DFT results

Crystal & Space group & Case & Theory & Remark & Result \\
\hline
LuAM (LuAM) & - & - & r²SCAN & - & compression modulus 151 GPa \\
SrNb2Sb2O9 & I4/mmm & (105) surface, another cut & r²SCAN & perhaps lowered by a distortion & surface energy σ 0.73 J m-2 \\
intermetallic Ca2HoZn3 (103) & P4/mmm, tetragonal & - & r²SCAN & - & electron work function 3.29 eV \\
Sr3Ga2P4 & C2/c & - & AMSET without the carriers' screening of phonons (r2SCAN's bands fitted to HSE06's, with spin-orbit coupling) & - & Fröhlich scattering fraction for holes in the impurity-free crystal at 600 K 99 %; AMSET peak σS² along the most favorable axis divided by σS² along the least favorable axis at equal p-type doping and 600 K 2.7; doping-optimised p-type AMSET power factor along the most favourable axis at 600 K 6.2 μW/(cm K²); p-type conductivity at p = 10¹⁹ cm⁻³ and 600 K (AMSET) 30 S/cm; hole mobility at p = 10¹⁹ cm⁻³ and 600 K (AMSET) 18 cm²/(V s) \\